Computed values

Q: What does r2SCAN+rVV10 give for Pd3IrSe8 (R-3m)?
A: The ratio of absorption cross-section to particle volume for a small sphere suspended in water at wavelengths of 400 to 700 nm is 17 μm²/μm³ and the ratio of absorption cross-section to particle volume for a small sphere suspended in water at wavelengths of 700 to 1350 nm is 5.3 μm²/μm³.